* amorphous HfO2 with 6.7 OH per nm², reaction O-[C6H11]* + Hf(NMe2)4 → O-Hf(NMe2)3* + [C6H11]NMe2 (Hf(NMe2)4 = tetrakis(dimethylamido)hafnium) at a full inhibitor layer of 3-hexyne (bound by hexyne + H* → C6H11*; 2.5 per nm²), 1.19 nm² cell: optB88-vdW//r2SCAN+rVV10 (remark: not checked against measurements; one patch of a glass that a learned potential made) reaction energy from the separated reactants to the adsorbed products -0.88 eV
* Mo (110), bare, reaction MeSH → SMe* + H* (by S-H scission; MeSH = methanethiol), 1.12 nm² supercell: rev-vdW-DF2//r2SCAN+rVV10 (remark: not checked against measurements) reaction energy from the separated reactants to the adsorbed products -3.20 eV
* clean β-Ga2O3(010), ligand transfer O* + NbF5 → O-NbF4* + F*, which hands F to a top Ga atom (originally bonded to 3 O), 1.37 nm² surface cell: r2SCAN+rVV10 (remark: not checked against measurements; the surface is metastable, as it has a lower form) reaction energy from the separated reactants to the product -4.43 eV
* cyclo[CCHCH(O)CHCHCH]* → cyclo[CCH(O)CHCCHCH]* + H* on W(110): r2SCAN+rVV10//rev-vdW-DF2 (remark: not checked against measurements) energy of reaction with all species adsorbed separately 0.10 eV
* the reaction HCl* → Cl* + H* on Al-terminated RuAl(100) precovered with 20.5 O per nm², 1.07 nm² cell: optB88-vdW//rev-vdW-DF2 (remark: not checked against measurements; the surface itself rearranges; the layer rearranges into a lower form than its reference; an adsorbed state may be short-lived; the layer has a lower arrangement that the search missed; may include a further rebuilding of the surface) energy of reaction with all species adsorbed separately -1.45 eV
* otherwise H-passivated Si(001)-2×1 surface, reaction SiH3* + H* → SiH2* + H2(g) (elimination from an adsorbed fragment; the group's H leaves with the other site's H, and its Si atom bonds to that site) at neighbouring atoms of two dimers in one row (Si-SiH3 and Si-H), 2.36 nm² surface cell: r2SCAN+rVV10 (remark: not checked against measurements) reaction energy to the separated products 1.25 eV, pre-desorption reaction energy (to adsorbed products) 1.21 eV, energy needed to release the adsorbed product into the gas phase 0.05 eV
* elementary step Al(C2H5)2* → Al(C2H5)* + C2H5* on θ-CuAl2(001) with Al termination: RPBE//rev-vdW-DF2 (remark: this method puts whole depositions too far uphill) energy of reaction with all species adsorbed separately -0.38 eV
* 4H-polytype SiC(11-20) otherwise covered by H, reaction BH3(g) → BH2* + H* (dissociative adsorption; BH2 goes to the C atom and H to the Si atom) at two bonded surface atoms (bare Si and bare C), 1.07 nm² surface cell: ωB97M-V//r2SCAN+rVV10 (remark: not checked against measurements) reaction energy relative to the separated reactants -3.24 eV
* the reaction SiBr3N(CH3)2* → SiBr2N(CH3)2* + Br* on Si-terminated C49-TiSi2(021) (axes a < c < b): rev-vdW-DF2 (remark: not checked against measurements) energy of reaction with all species adsorbed separately -1.31 eV
* dissociation of adsorbed SiBr2CH3 into adsorbed CH3 and SiBr2 on the Si-terminated TaSi2(10-12) surface: r2SCAN+rVV10//rev-vdW-DF2 (remark: not checked against measurements) energy of reaction with all species adsorbed separately 0.06 eV
* otherwise H-covered Si(001)-2×1, reaction Si2H6(g) → SiH3* + SiH3* (dissociative adsorption; SiH3 goes to the Sb atom and SiH3 to the Si atom) at the two atoms of one dimer (bare Si and bare Sb), 2.36 nm² cell: r2SCAN+rVV10 (remark: not checked against measurements; other bonds change too; the surface rearranged as it relaxed) reaction energy relative to the separated reactants -0.39 eV
* a-SiO2 with a surface OH coverage of 4.1 per nm², reaction O-H* + SiCl4 → O-SiCl3* + HCl, 1.45 nm² supercell: HSE06-D3(BJ)//r2SCAN+rVV10 (remark: not checked against measurements; one patch of a glass that a learned potential made; the slab has a lower form) reaction energy from the separated reactants to the adsorbed products -0.71 eV, ΔE_rxn (separated reactants → separated products) -0.35 eV, energy cost of desorbing the volatile by-product 0.35 eV
* amorphous Al2O3 with 7.2 OH per nm², reaction O-H* + Ru(EtCp)2 → O-Ru(EtCp)* + EtCpH (Ru(EtCp)2 = bis(ethylcyclopentadienyl)ruthenium) at a full inhibitor layer of acetylacetone (enol) (bound by Hacac + OH* → C5H7O2* + H2O; 3.6 per nm²), less one molecule per cell,, 1.11 nm² cell: ωB97M-V//r2SCAN+rVV10 (remark: not checked against measurements; one patch of a glass that a learned potential made; the slab has a lower form) reaction energy from the separated reactants to the adsorbed products 1.90 eV
* step H2O* + I* → HI* + OH* on the Ru/Si-terminated (110) facet of RuSi in the CsCl structure: RPBE//rev-vdW-DF2 (remark: not checked against measurements) energy of reaction with all species adsorbed separately 0.99 eV
* the reaction HN(CH3)2* → N(CH3)2* + H* on Si-terminated PtSi(011) (axes b < a < c): optB88-vdW//rev-vdW-DF2 (remark: not checked against measurements) energy of reaction with all species adsorbed separately -0.43 eV
* reaction Ru(cymene)(chd)* → Ru(cyclo[CH2CHCHCHCHCH])(cymene)* + H* on Ru(10-11), chd: 1,3-cyclohexadiene, cymene: p-cymene: optB88-vdW//rev-vdW-DF2 (remark: this method puts whole depositions too far uphill) energy of reaction with all species adsorbed separately -3.17 eV
* dissociation of adsorbed AlF2 into adsorbed AlF and F on the Al/Co-terminated CoAl(110) surface: optB88-vdW//rev-vdW-DF2 (remark: this method puts whole depositions too far uphill) energy of reaction with all species adsorbed separately 0.56 eV
* removal of one Cl from adsorbed cyclopentadienyltitanium trichloride by AlH2* to give CpTiCl2* and AlH2Cl* on Al-terminated Al3Ti(110): RPBE//rev-vdW-DF2 (remark: this method puts whole depositions too far uphill) energy of reaction with all species adsorbed separately -0.77 eV
* Cl-covered Re(0001) (3.8 Cl atoms per nm² on the terrace), etch step *ReCl4 + *Cl → ReCl5(g) (the Re is an adatom, and takes Cl from the terrace), 1.05 nm² surface cell: r2SCAN+rVV10 (remark: not checked against measurements; the open-shell product is less sure) reaction energy to the separated products 6.02 eV, energy of the desorbed gaseous product relative to its adsorbed state 5.52 eV
* elementary step CCHCC* + * → CCHC* + C* on Ir(211): r2SCAN+rVV10//rev-vdW-DF2 (remark: not checked against measurements) energy of reaction with all species adsorbed separately -0.50 eV
* ligand-loss step Al(CH3CH(CH2)CH3)3Cl(ad) → Al(CH3CH(CH2)CH3)2Cl(ad) + CH3CH(CH2)CH3(ad) on the Al/Ir-terminated IrAl(110) slab: optB88-vdW//rev-vdW-DF2 (remark: this method puts whole depositions too far uphill; a bond is so stretched that an adsorbate may be little more than its pieces; an adsorbate has partly split) energy of reaction with all species adsorbed separately -1.17 eV
* otherwise H-covered Ge(110), reaction Cl* + H* → HCl(g) (recombinative desorption) at two bonded surface atoms (Ge-Cl and Sn-H), 1.36 nm² cell: HSE06-D3(BJ)//r2SCAN+rVV10 with a CCSD(T) cluster correction (remark: not checked against measurements) reaction energy to the separated products 1.65 eV, pre-desorption reaction energy (to adsorbed products) 1.41 eV, energy needed to release the adsorbed product into the gas phase 0.24 eV
* non-crystalline SiCN hydrogenated to 39 at.% H (cell formula Si36N22C28H54), reaction Si-H + NH3 → Si-NH2 + H2 of one molecule with one Si-H bond, cleavage of one typical 1.49 Å bond between the attacked Si (bonded to 1 H, 3 C) and H (bonded to 1 Si): rev-vdW-DF2 on r2SCAN+rVV10 geometries (remark: the same calculation in r2SCAN+rVV10 missed its lab check on reaction energies; the glass is a bond-switching model) energy of reaction (referenced to the free gas and pristine glass, with the byproduct desorbed to the gas phase, negative when favorable) -0.43 eV
* *MoO(NH3)(OH) → *MoO(NH3) + *OH on β-Mo2N(001) (Mo/N-terminated): optB88-vdW//rev-vdW-DF2 (remark: this method puts whole depositions too far uphill) energy of reaction with all species adsorbed separately 0.89 eV